r2SCAN meta-GGA run on amorphous indium gallium zinc oxide with an atomic ratio of In:Ga:Zn = 10:1:1, Zn atom (bonded to 4 O; 3.95 Å from the defect) at interstitial H (charge -1; as H on metal; nearest metals In at 1.8 Å, In at 2.8 Å, Zn at 2.9 Å, Ga at 3.2 Å and In at 3.2 Å) (remark: such values missed their lab check; a learned potential made the glass; usually not the lowest form at this charge; includes a lasting rearrangement of the glass) finished: quadrupole coupling C_Q of ⁶⁷Zn = 21.4 MHz, field-gradient asymmetry η = 0.88
r2SCAN meta-GGA run on amorphous GaZnO_x (Ga/Zn = 1/1), Zn atom (bonded to 5 O; 3.32 Å from the defect) at interstitial H (charge -1; as a hydroxyl; nearest metals Zn at 2.5 Å, Zn at 2.6 Å, Zn at 3.0 Å, Ga at 3.0 Å and Zn at 3.2 Å) (remark: such values missed their lab check; a learned potential made the glass; metals trap two of the electrons) finished: quadrupole coupling C_Q of ⁶⁷Zn = 11.7 MHz, field-gradient asymmetry η = 0.63
HSE06 on r²SCAN geometries run on amorphous indium gallium zinc oxide with an atomic ratio of In:Ga:Zn = 5:1:6, Zn atom (bonded to 3 O and 1 H; to 3 O without the defect; 2.17 Å from the defect) at interstitial H (charge -1; as H on metal; nearest metals Zn at 1.7 Å, In at 1.9 Å, Zn at 2.2 Å, Zn at 3.3 Å and Zn at 3.3 Å) (remark: such values missed their lab check; a learned potential made the glass; usually not the lowest form at this charge) finished: quadrupole coupling C_Q of ⁶⁷Zn = 49.0 MHz
HSE06 on r²SCAN geometries run on amorphous In-Ga-Zn oxide (In:Ga:Zn = 1:3:6), Zn atom (bonded to 4 O; 3.22 Å from the defect) at an O vacancy holding two H (charge +2; as one H on metal and a hydroxyl; the missing O was bonded to 2 Ga and 1 Zn; nearest metals Ga at 1.8 Å, Ga at 1.9 Å, Zn at 2.6 Å, Zn at 3.2 Å and Ga at 3.4 Å) (remark: such values missed their lab check; a learned potential made the glass) finished: quadrupole coupling C_Q of ⁶⁷Zn = -28.6 MHz
r2SCAN meta-GGA run on amorphous GaZnO_x (Ga/Zn = 1/5), Zn atom (bonded to 5 O; 3.44 Å from the defect) at an O vacancy (charge 0; the missing O was bonded to 1 Ga and 3 Zn; nearest metals Ga at 1.4 Å, Zn at 1.7 Å, Zn at 2.0 Å, Zn at 2.3 Å and Zn at 3.4 Å) (remark: such values missed their lab check; a learned potential made the glass) finished: quadrupole coupling C_Q of ⁶⁷Zn = -11.4 MHz, field-gradient asymmetry η = 0.56
r2SCAN meta-GGA run on low-density amorphous InGaZnO4 (5.24 g/cm³), Zn atom (neighbours O at 1.94, 2.05 and 2.09 Å; H at 1.54 Å; nearest metal Ga at 2.70 Å; 1.54 Å from the defect) at an O vacancy with one H 2.5 Å away (charge -1; as H on metal; the missing O was bonded to 2 In and 2 Zn; the metals nearest to the vacant site are In at 1.7 Å, Zn at 1.8 Å, In at 2.1 Å, Zn at 2.3 Å and Ga at 3.4 Å) (remark: such values missed their lab check; a learned potential made the glass; it may ionize in a larger cell; metals trap two of the electrons, and in HSE06 such forms are almost never as stable as charge +1; the sign means little, as η is near 1) finished: quadrupole coupling C_Q of ⁶⁷Zn = 41.2 MHz, field-gradient asymmetry η = 0.98
HSE06 on r²SCAN geometries run on amorphous GaZnO_x (Ga/Zn = 1/2), Zn atom (bonded to 3 O at 1.84 to 2.01 Å), quenched sample no. 7, free of defects (remark: such values missed their lab check; a learned potential made the glass) finished: quadrupole coupling C_Q of ⁶⁷Zn = 53.6 MHz
r2SCAN meta-GGA run on amorphous indium gallium zinc oxide with an atomic ratio of In:Ga:Zn = 3:1:1, Zn atom (bonded to 5 O; to 4 O without the defect; 3.97 Å from the defect) at interstitial H (charge -1; as H on metal; nearest metals Zn at 1.6 Å, Ga at 1.8 Å, In at 3.1 Å, In at 3.3 Å and In at 3.3 Å) (remark: such values missed their lab check; a learned potential made the glass; usually not the lowest form at this charge) finished: quadrupole coupling C_Q of ⁶⁷Zn = 18.0 MHz, field-gradient asymmetry η = 0.19
r2SCAN meta-GGA run on amorphous In-Zn oxide (In:Zn = 1:5), Zn atom (bonded to 4 O; 3.94 Å from the defect) at an O vacancy (charge +2; the missing O was bonded to 4 Zn; nearest metals Zn at 1.9 Å, Zn at 1.9 Å, Zn at 2.1 Å, Zn at 2.3 Å and Zn at 3.4 Å) (remark: such values missed their lab check; a learned potential made the glass; includes a lasting rearrangement of the glass) finished: quadrupole coupling C_Q of ⁶⁷Zn = 25.0 MHz, field-gradient asymmetry η = 0.07
LAK on r²SCAN geometries run on amorphous In-Ga-Zn oxide (In:Ga:Zn = 5:1:3), Zn atom (bonded to 4 O; 3.14 Å from the defect) at an O vacancy holding two H (charge 0; as two H on metals; the missing O was bonded to 2 In, 1 Ga and 1 Zn; nearest metals Zn at 2.1 Å, Ga at 2.1 Å, In at 2.2 Å, In at 2.3 Å and In at 3.4 Å) (remark: such values missed their lab check; a learned potential made the glass; the sign means little, as η is near 1) finished: quadrupole coupling C_Q of ⁶⁷Zn = -29.5 MHz
LAK on r²SCAN geometries run on amorphous InZnO_x (In/Zn = 1/1), Zn atom (bonded to 5 O; 3.93 Å from the defect) at interstitial H (charge -1; as H on metal; nearest metals Zn at 1.6 Å, In at 2.0 Å, Zn at 2.4 Å, Zn at 2.7 Å and Zn at 3.1 Å) (remark: such values missed their lab check; a learned potential made the glass; usually not the lowest form at this charge; includes a lasting rearrangement of the glass) finished: quadrupole coupling C_Q of ⁶⁷Zn = 30.8 MHz
HSE06 on r²SCAN geometries run on amorphous indium gallium zinc oxide with an atomic ratio of In:Ga:Zn = 3:1:2, Zn atom (bonded to 5 O; to 6 O without the defect; 3.45 Å from the defect) at an O vacancy holding one H (charge -1; as H on metal; the missing O was bonded to 1 In and 2 Zn; nearest metals Zn at 1.8 Å, Zn at 2.0 Å, In at 2.1 Å, In at 3.3 Å and Ga at 3.4 Å) (remark: such values missed their lab check; a learned potential made the glass; it may ionize in a larger cell; metals trap two of the electrons, and in HSE06 such forms are almost never as stable as charge +1) finished: quadrupole coupling C_Q of ⁶⁷Zn = 14.9 MHz
r2SCAN meta-GGA run on amorphous indium gallium zinc oxide with an atomic ratio of In:Ga:Zn = 2:1:3, Zn atom (bonded to 4 O; 3.61 Å from the defect) at interstitial H (charge -1; as a hydroxyl; nearest metals Zn at 2.6 Å, Zn at 2.6 Å, In at 2.6 Å, In at 2.8 Å and In at 2.8 Å) (remark: such values missed their lab check; a learned potential made the glass; it may ionize in a larger cell; metals trap two of the electrons, and in HSE06 such forms are almost never as stable as charge +1; includes a lasting rearrangement of the glass) finished: quadrupole coupling C_Q of ⁶⁷Zn = 24.3 MHz, field-gradient asymmetry η = 0.43
LAK on r²SCAN geometries run on amorphous indium gallium zinc oxide with an atomic ratio of In:Ga:Zn = 1:1:4, Zn atom (bonded to 4 O; 3.16 Å from the defect) at an O vacancy (charge +2; the missing O was bonded to 1 Ga and 2 Zn; nearest metals Zn at 2.1 Å, Zn at 2.3 Å, Ga at 2.9 Å, Zn at 3.1 Å and Zn at 3.2 Å) (remark: such values missed their lab check; a learned potential made the glass; the sign means little, as η is near 1) finished: quadrupole coupling C_Q of ⁶⁷Zn = 14.5 MHz
HSE06 on r²SCAN geometries run on amorphous In-Zn oxide (In:Zn = 1:2), Zn atom (bonded to 4 O; 3.43 Å from the defect) at interstitial H (charge -1; as a hydroxyl; nearest metals Zn at 2.5 Å, Zn at 2.7 Å, In at 2.8 Å, Zn at 2.8 Å and In at 3.1 Å) (remark: such values missed their lab check; a learned potential made the glass; it may ionize in a larger cell; metals trap two of the electrons, and in HSE06 such forms are almost never as stable as charge +1; includes a lasting rearrangement of the glass) finished: quadrupole coupling C_Q of ⁶⁷Zn = 21.8 MHz
r2SCAN meta-GGA run on amorphous InZnO_x (In/Zn = 1/3), Zn atom (bonded to 4 O; 2.91 Å from the defect) at an O vacancy holding two H (charge +2; as one H on metal and a hydroxyl; the missing O was bonded to 3 In and 1 Zn; nearest metals Zn at 1.7 Å, In at 2.0 Å, In at 2.6 Å, In at 3.0 Å and In at 3.6 Å) (remark: such values missed their lab check; a learned potential made the glass) finished: quadrupole coupling C_Q of ⁶⁷Zn = -12.3 MHz, field-gradient asymmetry η = 0.74
HSE06 on r²SCAN geometries run on amorphous indium gallium zinc oxide with an atomic ratio of In:Ga:Zn = 1:3:2, Zn atom (bonded to 4 O at 1.98 to 2.01 Å), quenched sample no. 8, free of defects (remark: such values missed their lab check; a learned potential made the glass) finished: quadrupole coupling C_Q of ⁶⁷Zn = -13.3 MHz
HSE06 on r²SCAN geometries run on amorphous InZnO_x (In/Zn = 5/1), Zn atom (bonded to 4 O; 2.24 Å from the defect) at interstitial H (charge -1; as a hydroxyl; nearest metals Zn at 2.2 Å, In at 2.3 Å, In at 2.6 Å, In at 2.8 Å and In at 3.4 Å) (remark: such values missed their lab check; a learned potential made the glass; it may ionize in a larger cell; metals trap two of the electrons, and in HSE06 such forms are almost never as stable as charge +1) finished: quadrupole coupling C_Q of ⁶⁷Zn = -21.9 MHz
HSE06 on r²SCAN geometries run on amorphous indium gallium zinc oxide with an atomic ratio of In:Ga:Zn = 1:2:1, Zn atom (bonded to 4 O at 1.96 to 2.13 Å), quenched sample no. 8, free of defects (remark: such values missed their lab check; a learned potential made the glass) finished: quadrupole coupling C_Q of ⁶⁷Zn = 40.5 MHz
LAK on r²SCAN geometries run on amorphous GaZnO_x (Ga/Zn = 2/1), Zn atom (bonded to 5 O; to 6 O without the defect; 3.86 Å from the defect) at an O vacancy (charge +2; the missing O was bonded to 2 Ga and 2 Zn; nearest metals Ga at 2.1 Å, Ga at 2.3 Å, Zn at 2.4 Å, Zn at 2.7 Å and Ga at 3.6 Å) (remark: such values missed their lab check; a learned potential made the glass) finished: quadrupole coupling C_Q of ⁶⁷Zn = 21.1 MHz
LAK on r²SCAN geometries run on amorphous indium gallium zinc oxide with an atomic ratio of In:Ga:Zn = 2:3:1, Zn atom (neighbours O at 1.93, 1.98 and 2.04 Å; H at 1.70 Å; nearest metal In at 2.88 Å; 1.7 Å from the defect) at an O vacancy holding one H (charge -1; as H on metal; the missing O was bonded to 2 In, 1 Ga and 1 Zn; nearest metals In at 1.7 Å, Zn at 2.2 Å, Ga at 2.3 Å, In at 3.1 Å and Ga at 3.4 Å) (remark: such values missed their lab check; a learned potential made the glass; it may ionize in a larger cell; metals trap two of the electrons, and in HSE06 such forms are almost never as stable as charge +1) finished: quadrupole coupling C_Q of ⁶⁷Zn = -18.1 MHz, field-gradient asymmetry η = 0.81
HSE06 on r²SCAN geometries run on amorphous GaZnO_x (Ga/Zn = 5/1), Zn atom (bonded to 4 O; 2.78 Å from the defect) at interstitial H (charge -1; as a hydroxyl; nearest metals Ga at 2.5 Å, Zn at 2.6 Å, Ga at 2.7 Å, Zn at 2.8 Å and Ga at 3.0 Å) (remark: such values missed their lab check; a learned potential made the glass; metals trap two of the electrons) finished: quadrupole coupling C_Q of ⁶⁷Zn = 44.9 MHz
HSE06 on r²SCAN geometries run on amorphous In-Ga-Zn oxide (In:Ga:Zn = 2:1:2), Zn atom (bonded to 4 O at 1.90 to 2.17 Å), defect-free, quenched sample 7 (remark: such values missed their lab check; a learned potential made the glass) finished: quadrupole coupling C_Q of ⁶⁷Zn = 21.4 MHz
HSE06 on r²SCAN geometries run on amorphous InZnO_x (In/Zn = 2/1), Zn atom (bonded to 4 O; 3.20 Å from the defect) at interstitial H (charge +1; as a hydroxyl; nearest metals In at 2.6 Å, Zn at 2.6 Å, In at 2.7 Å, In at 2.7 Å and In at 3.0 Å) (remark: such values missed their lab check; a learned potential made the glass; includes a lasting rearrangement of the glass) finished: quadrupole coupling C_Q of ⁶⁷Zn = 19.4 MHz